Calculated properties

Compound; Symmetry; Case; Method; Remark; Result
vapor-phase SiCl2 insertion into a bond of TiCl4 producing Ti(SiCl3)Cl3; -; -; transition-state theory with Eckart tunneling on ωB97M-V//ωB97X-D3(BJ); "this method missed its lab check on rates; a lower saddle may exist; overstated, as the saddle lies below the reactants; may be far slower at low pressure"; "log10 of the rate constant in cm³ molecule⁻¹ s⁻¹ (100 °C, high-pressure limit) -13.0; log10 of the rate constant in cm³ molecule⁻¹ s⁻¹ (200 °C, high-pressure limit) -13.2; log10 of the rate constant in cm³ molecule⁻¹ s⁻¹ (300 °C, high-pressure limit) -13.4; log10 of the rate constant in cm³ molecule⁻¹ s⁻¹ (400 °C, high-pressure limit) -13.5"
Cr single atom + 21.8° 5/7 tilt GB (B-B bonds) in free-standing h-BN monolayer; -; -; RPBE on r2SCAN+rVV10 geometries; "not checked against measurements; assumes that the spin changes freely"; "barrier to pass through the sheet from where it lands (from above) 2.46 eV; barrier to pass through the sheet from where it lands (from below) 2.16 eV"
amorphous HfO2 with 6.7 OH per nm²; -; "reaction O-H* + Hf(MeCp)2Me(OMe) → O-Hf(MeCp)2(OMe)* + CH4 (Hf(MeCp)2Me(OMe) = methoxo(methyl)bis(methylcyclopentadienyl)hafnium) at a full inhibitor layer of trimethoxy(propyl)silane (bound by Si(nPr)(OMe)3 + H* → SiC5H13O2* + CH4O; 2.5 per nm²), 1.19 nm² cell, gas at 10 Pa"; transition-state theory on HSE06-D3(BJ)//r2SCAN+rVV10; "not checked against measurements; from a constrained structure, not a true saddle; one patch of a glass that a learned potential made; the final products' energy is unknown; with estimated vibrations"; "log10 of the net rate per site in s⁻¹, ignoring competing reactions (150 °C) -52.4; log10 of the net rate per site in s⁻¹, ignoring competing reactions (250 °C) -43.3; log10 of the net rate per site in s⁻¹, ignoring competing reactions (350 °C) -37.2"
the Σ11 (113) twin boundary in B20 CoSi; -; -; r2SCAN + Landauer transport; "this method missed its lab check on pure metals' clean boundaries; sensitive to the cell, as the crystal has few channels; may not be converged"; "specific resistance of one spin channel alone (spin up) 117 fΩ m²; specific resistance of one spin channel alone (spin down) 81.9 fΩ m²"
O_i in a-In-Ga-Zn-O (In:Ga:Zn = 3:2:1); -; site optimized at q = 0 to a peroxide unit, with In neighbors 2.12 and 2.18 Å from one O and 2.19 and 2.25 Å from the other; HISS; "a learned potential made the glass; not checked against measurements, and a related check on crystals missed; a single hole may be bound too weakly; one site in one model; includes a lasting rearrangement of the glass"; effective correlation energy U -0.93 eV
gaseous VCl3(OEt); -; name: trichloro(ethoxo)vanadium; B2GP-PLYP-D3(BJ)//ωB97X-D3(BJ); not checked against measurements; "vertical ionization energy 7.87 eV; adiabatic ionization energy 7.67 eV; vertical electron affinity 2.33 eV; adiabatic electron affinity 2.95 eV; anion vertical detachment energy 3.39 eV"
amorphous Si3N4 with 4.3 NH2 and 4.3 NH per nm²; -; "reaction [C4H7O2]* + Hf(NMe2)4 → NMe2* + [C4H7O2]Hf(NMe2)3 (Hf(NMe2)4 = tetrakis(dimethylamido)hafnium) at a full inhibitor layer of butanoic acid (bound by nPrCOOH + NH2* → C4H7O2* + NH3; 4.3 per nm²), less one molecule per cell,, 1.16 nm² cell"; HSE06-D3(BJ)//r2SCAN+rVV10; "not checked against measurements; its edge-sharing tetrahedra may be unusually reactive; one patch of a glass that a learned potential made; the slab has a lower form"; "reaction energy (from the separated reactants to the adsorbed products) -1.28 eV; reaction energy (from the separated reactants to the separated products) -0.39 eV"
nitrogen incorporated in place of oxygen in a low-density amorphous InGaZnO4 network (mass density 5.24 g/cm³); -; O position with first-shell Zn at 1.86, 1.89 Å and In at 2.05 Å in the undefected host, E_F at the CB minimum, (1/2)N2 and (1/2)O2 as energy references; DD-PBE0; "a learned potential made the glass; not checked against measurements, and a related check on crystals missed; one site in one model"; "formation energy (charge +1) 6.32 eV; formation energy (charge -1) 3.30 eV"
amorphous Al2O3 with 7.2×10¹⁴ F atoms/cm²; -; reaction Al(CO)2* + 3 F* → Al vacancy + AlF3(CO)2(g) at a top Al atom (originally bonded to 2 O and 2 F), surface unit cell of 1.11 nm²; r2SCAN+rVV10; "not checked against measurements; a state may be metastable; one patch of a glass that a learned potential made; the surface is metastable, as it has a lower form"; desorption energy of the etch product 2.10 eV
reaction Al(C2H5)2* + TaI5* → Al(C2H5)2I* + TaI4* on the Al-terminated Al3Ta(110) surface; -; -; harmonic transition-state theory on rev-vdW-DF2; "this method missed its lab check on barriers; a lower minimum lies just before the saddle; further bonds break past the saddle"; "log10 of the forward rate constant in s⁻¹ (200 °C, per site at unit coverages) 13.0; log10 of the forward rate constant in s⁻¹ (300 °C, per site at unit coverages) 13.1; log10 of the forward rate constant in s⁻¹ (400 °C, per site at unit coverages) 13.1"
reaction MoCp(CO)3* → MoCp(CO)2* + CO* on Mo(110); -; -; harmonic transition-state theory on rev-vdW-DF2; this method missed its lab check on barriers; "log10 of the forward rate constant in s⁻¹ (200 °C) 8.3; log10 of the forward rate constant in s⁻¹ (300 °C) 9.2; log10 of the forward rate constant in s⁻¹ (400 °C) 9.8; log10 of the backward rate constant in s⁻¹ (300 °C, per site at unit coverages) 8.6"
GeSi3; P-4m2; interstitial Ar, an ordered alloy; DD-RSH-CAM; "a lower state may be missing; this method missed its lab check"; only stable charge 0.00 e